First-principles data

According to hybrid DFT (HSE06), SnTiF6 (Fm-3m, cubic) has an atomic volume of 19.5 Å^3/atom.

At the HSEsol+SOC level, ScBi3Se4Te2 (Cm, monoclinic) shows a calculated lowest direct band-gap energy E_dir of 0.532 eV.

According to DFT-PBEsol, AlBP2 (R3m, rhombohedral) (at p = 4.5 GPa) has an atomic volume of 15.2 Å^3/atom.

At the HSE06+D3(BJ) level, Nb2O2IBr3 (P1, triclinic) shows an enthalpy of formation of -1.74 eV/atom.

According to PET-OMAD-S (machine-learned potential), Ge2STe (R-3m) has an atomic volume of 22.2 Å^3/atom.

According to SCAN, PbMgSeTe (R3m, rhombohedral) has a harmonic average of the effective mass of holes over crystal directions of 0.280 m_e.

At the HSEsol level, BaZn2BiP (F222, orthorhombic) shows an average DOS within approximately ±0.4 eV of the Fermi level of 0.213 states/eV per atom and a mixing energy relative to BaZn2Bi2 and BaZn2P2 in the I4/mmm structure of 85.58 meV per atom.

According to DFT-PBEsol, Z phase (TaCrN) has a B0 of 324 GPa.